DFT results

N-decorated O vacancy near the interface of amorphous SiO2 on amorphous InGaZnO4 (interface model 2), 0.4 Å into the a-SiO2 from interface 1 / DFT (r2SCAN) (remark: one site in one model; shallow levels aren't counted) / stable charge state at the VBM of amorphous InGaZnO4: 0.00 e / defect charge state with the Fermi level at the conduction band edge of amorphous InGaZnO4: -1 e
O-deficient site (V_O) with added S close to the a-Al2O3/a-InGaZnO4 interface, 2.4 Å into the a-InGaZnO4 from interface 1 / DFT (r2SCAN) (remark: one site in one model; shallow levels aren't counted; includes a wider rearrangement of the stack) / stable charge state at the VBM of amorphous InGaZnO4: 2 e / defect charge state with the Fermi level at the conduction band edge of amorphous InGaZnO4: 0.00 e